DFT results

With PW91, we obtain for 1T-platinum diselenide (space group P-3m1) a density of states within about 0.2 eV of the Fermi level of 0.236 states/eV per atom. With DFT (LDA), we obtain for hexagonal Co4C2AsCl (space group P-6m2) (at 8 GPa) a density of states within about 0.2 eV of the Fermi level of 0.417 states/eV per atom. With DFT-PBEsol, we obtain for hexagonal CoPd intermetallic (space group P-6m2) (lattice fixed to that of CoFe) a density of states within about 0.2 eV of the Fermi level of 0.764 states/eV per atom, a mean Fermi velocity of 4.176 10⁵ m/s, a spin polarisation near the Fermi level of -64.98 % and a largest spin moment on one atom of 1.696 μB. In the lab, unstrained CoPd (phase not stated) shows an ordered moment of 2 μB (for Co, neutron diffraction). With AM05, we obtain for NaTl-type lithium aluminide a density of states within about 0.2 eV of the Fermi level of 0.188 states/eV per atom and a mean Fermi velocity of 5.407 10⁵ m/s.